First-principles data

According to r2SCAN+rVV10, a loss peak (mostly the O-H stretch of hydrogen-bonded OH bonded to two Hf) in the infrared difference spectrum (after less before, reacting groups only, field normal to the surface, 20 cm-1 line width) of the step N-H* + MoO2Cl2 → N-MoO2Cl* + HCl on aminated monoclinic HfO2(001) bearing 3.8 μ-NH2 and 3.8 μ-OH per nm² (1.1 nm² cell) (remark: such values missed their lab check in r2SCAN+rVV10; the product may have lower forms) has a harmonic frequency ω of 3069 cm⁻¹.